First-principles data

Crystal	System	Functional	Remark	Result
amorphous Si₃N₄ with 4.3 NH₂ and 4.3 NH per 100 Å² of surface	reaction N-H* + MoCl5 → N-MoCl4* + HCl at a full inhibitor layer of trichloro(propyl)silane (bound by Si(nPr)Cl3 + H* → SiC3H7Cl2* + HCl; 2.6 per nm²), 1.16 nm² cell, gas at 10 Pa	transition-state theory on HSE06-D3(BJ)//r2SCAN+rVV10	not checked against measurements; from a constrained structure, not a true saddle; its edge-sharing tetrahedra may be unusually reactive; its electronic state is in doubt; one patch of a glass that a learned potential made; the slab has a lower form; with estimated vibrations	Arrhenius activation energy for reaction from the adsorbed state (400 °C) 1.56 eV; decadic logarithm of the rate coefficient in s⁻¹ for reaction out of the adsorbed state at 400 °C -1.0
amorphous HfO₂ with 6.7 OH/nm²	reaction O-H* + MoO2Cl2 → O-MoO2Cl* + HCl at a full inhibitor layer of acetylacetone (enol) (bound by Hacac + OH* → C5H7O2* + H2O; 3.3 per nm²), 1.19 nm² cell, gas at 10 Pa	transition-state theory on r2SCAN+rVV10	not checked against measurements; from a constrained structure, not a true saddle; one patch of a glass that a learned potential made; with estimated vibrations	Arrhenius activation energy for reaction from the adsorbed state (400 °C) 0.76 eV; log10(A / s⁻¹) for the reaction from the adsorbed state at 400 °C 11.7; decadic logarithm of the rate coefficient in s⁻¹ for reaction out of the adsorbed state at 400 °C 6.0; log kb (base 10, backward reaction, s⁻¹) at 400 °C 9.5; log10 of the reaction probability per impingement at T = 400 °C -6.5
bare Ru(0001)	reaction HfCp(NMe2)3 → C11H22HfN3* + H* (by C-H scission; HfCp(NMe2)3 = (cyclopentadienyl)tris(dimethylamido)hafnium) at a full inhibitor layer of aniline (bound by aniline → C6H6N* + ½ H2; 1.9 per nm²), less one molecule per cell,, 1.57 nm² cell, gas at 10 Pa	transition-state theory on r2SCAN+rVV10	not checked against measurements; with estimated vibrations	Arrhenius activation energy for reaction from the adsorbed state (250 °C) 0.46 eV; log10(A / s⁻¹) for the reaction from the adsorbed state at 250 °C 13.1; decadic logarithm of the rate coefficient in s⁻¹ for reaction out of the adsorbed state at 250 °C 8.7; log kb (base 10, backward reaction, s⁻¹) at 250 °C 2.4; log10 of the reaction probability per impingement at T = 250 °C 0.0
amorphous TiO₂ with 4.1 OH/nm²	reaction O-H* + Ru(tmm)(CO)3 → O-Ru(CO)3(tmm·H)* (Ru(tmm)(CO)3 = tricarbonyl(trimethylenemethane)ruthenium) at a full inhibitor layer of 3-hexyne (bound by hexyne + H* → C6H11*; 2.7 per nm²), less one molecule per cell,, 1.46 nm² cell, gas at 10 Pa	transition-state theory on rev-vdW-DF2//r2SCAN+rVV10	not checked against measurements; one patch of a glass that a learned potential made; with estimated vibrations	Arrhenius activation energy for reaction from the adsorbed state (250 °C) 1.06 eV; decadic logarithm of the rate coefficient in s⁻¹ for reaction out of the adsorbed state at 250 °C 2.0; log kb (base 10, backward reaction, s⁻¹) at 250 °C 2.6; log10 of the forward rate per site in s⁻¹ at 250 °C, ignoring the reverse reaction -7.0
SiOCH, modeled as methylated amorphous SiO₂ with 2.8 Si-CH₃ and 1.4 OH per nm²	reaction O-H* + SiH2(NEt2)2 → O-SiH2(NEt2)* + HNEt2 (SiH2(NEt2)2 = bis(diethylamino)silane) at a full inhibitor layer of (dimethylamino)trimethylsilane (bound by SiMe3(NMe2) + H* → SiC3H9* + C2H7N; 0.7 per nm²), 1.45 nm² cell, gas at 10 Pa	transition-state theory on optB88-vdW//r2SCAN+rVV10	not checked against measurements; a higher saddle may lie on the way; an unconfirmed saddle; one patch of a glass that a learned potential made; the slab may have a lower form; with estimated vibrations	Arrhenius activation energy for reaction from the adsorbed state (250 °C) 1.02 eV; decadic logarithm of the rate coefficient in s⁻¹ for reaction out of the adsorbed state at 250 °C 1.6; log10 of the reaction probability per impingement at T = 250 °C -8.0
clean Mo(110) surface	reaction Mo(NtBu)2(NMe2)2 → Mo(NtBu)2(NMe2)* + NMe2* (Mo(NtBu)2(NMe2)2 = bis(tert-butylimido)bis(dimethylamido)molybdenum) at a full inhibitor layer of 3-hexyne (bound by hexyne → C6H9* + ½ H2; 3.3 per nm²), less one molecule per cell,, 1.54 nm² cell, gas at 10 Pa	transition-state theory on optB88-vdW//r2SCAN+rVV10	not checked against measurements; from a constrained structure, not a true saddle; with estimated vibrations	Arrhenius activation energy for reaction from the adsorbed state (250 °C) 3.06 eV; decadic logarithm of the rate coefficient in s⁻¹ for reaction out of the adsorbed state at 250 °C -21.0; log10 of the reaction probability per impingement at T = 250 °C -30.5
amorphous Ta2O5 with 4.7 OH per nm²	reaction O-H* + HfCl4 → O-HfCl3* + HCl at a full inhibitor layer of trimethoxy(propyl)silane (bound by Si(nPr)(OMe)3 + H* → SiC5H13O2* + CH4O; 1.6 per nm²), 1.27 nm² cell, gas at 10 Pa	transition-state theory on optB88-vdW//r2SCAN+rVV10	not checked against measurements; one patch of a glass that a learned potential made; the slab has a lower form; with estimated vibrations	Arrhenius activation energy for reaction from the adsorbed state (250 °C) 0.69 eV; decadic logarithm of the rate coefficient in s⁻¹ for reaction out of the adsorbed state at 250 °C 6.5; log kb (base 10, backward reaction, s⁻¹) at 250 °C 9.3; Arrhenius activation energy of the gaseous product's desorption step, 250 °C 0.36 eV; decadic logarithm of the rate constant for release of the gaseous product from the surface in s⁻¹ at 250 °C 12.0; log10 of the reaction probability per impingement at T = 250 °C 0.0
bare W(110)	reaction Hhfac → hfac* + H* (by O-H scission; Hhfac = hexafluoroacetylacetone (enol)), 1.13 nm² cell, gas at 10 Pa	transition-state theory on r2SCAN+rVV10	this method missed its lab check on sticking probabilities	Arrhenius activation energy for reaction from the adsorbed state (250 °C) 0.77 eV; log10(A / s⁻¹) for the reaction from the adsorbed state at 250 °C 13.7; decadic logarithm of the rate coefficient in s⁻¹ for reaction out of the adsorbed state at 250 °C 6.3; log kb (base 10, backward reaction, s⁻¹) at 250 °C -8.7; log10 of the reaction probability per impingement at T = 250 °C 0.0
hydrogen-passivated Si₀.₅Ge₀.₅(100)-(2×1) surface with a single H on every dimer atom	reaction PH3 → PH2* + H* (opening one of the surface's Si-Ge bonds), 1.22 nm² cell, gas at 10 Pa	transition-state theory on optB88-vdW//r2SCAN+rVV10	r2SCAN+rVV10 missed its lab check on sticking probabilities; one random arrangement of the alloy	Arrhenius activation energy for reaction from the adsorbed state (250 °C) 1.50 eV; decadic logarithm of the rate coefficient in s⁻¹ for reaction out of the adsorbed state at 250 °C -3.4; log kb (base 10, backward reaction, s⁻¹) at 250 °C -2.8; log10 of the forward rate per site in s⁻¹ at 250 °C, ignoring the reverse reaction -11.3
amorphous Al₂O₃ surface with 7.2 OH groups per nm² after bis(ethylcyclopentadienyl)ruthenium reacts with O-H* to form O-Ru(EtCp)* and release ethylcyclopentadiene	reaction Ru(EtCp)* + H2 → RuH(EtCp)* + H* (with that H on an atom that held the fragment), 1.11 nm² cell, gas at 10 Pa	transition-state theory on HSE06-D3(BJ)//r2SCAN+rVV10	not checked against measurements; one patch of a glass that a learned potential made; the adsorbed molecule has a nearly broken bond; the slab has a lower form	Arrhenius activation energy for reaction from the adsorbed state (250 °C) 0.84 eV; decadic logarithm of the rate coefficient in s⁻¹ for reaction out of the adsorbed state at 250 °C 5.0; log10 of the forward rate per site in s⁻¹ at 250 °C, ignoring the reverse reaction -4.6
Cu native-oxide surrogate, Cu₂O(100) with 5.6 bridging OH per square nanometer	reaction [C2H5O]* + Ru(tmm)(CO)3 → [C2H5O]Ru(tmm)(CO)2* + CO (Ru(tmm)(CO)3 = tricarbonyl(trimethylenemethane)ruthenium) at a full inhibitor layer of ethanol (bound by EtOH + OH* → C2H5O* + H2O; 5.6 per nm²), 1.43 nm² cell, gas at 10 Pa	transition-state theory on rev-vdW-DF2//r2SCAN+rVV10	not checked against measurements; from a constrained structure, not a true saddle; with estimated vibrations	Arrhenius activation energy for reaction from the adsorbed state (250 °C) 4.14 eV; decadic logarithm of the rate coefficient in s⁻¹ for reaction out of the adsorbed state at 250 °C -27.0; log10 of the reaction probability per impingement at T = 250 °C -42.3
TiN(111) + 1 ML O (next-layer N sites) + 1/3 ML H (on O)	reaction Mo(cht)(CO)3 → Mo(cht)(CO)2* + CO (Mo(cht)(CO)3 = tricarbonyl(cycloheptatriene)molybdenum), 0.93 nm² cell, gas at 10 Pa	transition-state theory on rev-vdW-DF2//r2SCAN+rVV10	this method missed its lab check on sticking probabilities; a higher saddle may lie on the way	Arrhenius activation energy for reaction from the adsorbed state (250 °C) 1.67 eV; decadic logarithm of the rate coefficient in s⁻¹ for reaction out of the adsorbed state at 250 °C -3.3; log kb (base 10, backward reaction, s⁻¹) at 250 °C 8.2; log10 of the reaction probability per impingement at T = 250 °C -14.7
H-terminated Si(110) (one H per top-layer Si atom)	reaction Si-H* + GeH4 → Si-GeH3* + H2, 1.25 nm² cell, gas at 10 Pa	transition-state theory on r2SCAN+rVV10	this method missed its lab check on sticking probabilities	Arrhenius activation energy for reaction from the adsorbed state (250 °C) 2.33 eV; log10(A / s⁻¹) for the reaction from the adsorbed state at 250 °C 11.8; decadic logarithm of the rate coefficient in s⁻¹ for reaction out of the adsorbed state at 250 °C -10.6; log10 of the reaction probability per impingement at T = 250 °C -23.9
bare Cu(111)	reaction [C6H3N3]H* + RuO4 → [C6H3N3]ORuO2(OH)* at a full inhibitor layer of benzotriazole (bound by benzotriazole → C6H4N3* + ½ H2; 4.7 per nm²), 1.48 nm² cell, gas at 10 Pa	transition-state theory on r2SCAN+rVV10	not checked against measurements; from a constrained structure, not a true saddle; the adsorbed precursor is ionized, so this holds only at about one per cell; with estimated vibrations	Arrhenius activation energy for reaction from the adsorbed state (250 °C) 0.76 eV; log10(A / s⁻¹) for the reaction from the adsorbed state at 250 °C 12.3; decadic logarithm of the rate coefficient in s⁻¹ for reaction out of the adsorbed state at 250 °C 5.0
amorphous MoO₃ with 4.1 OH/nm² (model of the native oxide on Mo)	reaction Ru(tmm)(CO)3 → Ru(tmm)(CO)2* + CO (Ru(tmm)(CO)3 = tricarbonyl(trimethylenemethane)ruthenium) at a full inhibitor layer of 3-hexyne (bound by hexyne + H* → C6H11*; 2.7 per nm²), less one molecule per cell,, 1.46 nm² cell, gas at 10 Pa	transition-state theory on HSE06-D3(BJ)//r2SCAN+rVV10	not checked against measurements; an unconfirmed saddle; one patch of a glass that a learned potential made; with estimated vibrations	Arrhenius activation energy for reaction from the adsorbed state (250 °C) 2.02 eV; decadic logarithm of the rate coefficient in s⁻¹ for reaction out of the adsorbed state at 250 °C -6.0; log kb (base 10, backward reaction, s⁻¹) at 250 °C 11.5; log10 of the reaction probability per impingement at T = 250 °C -16.8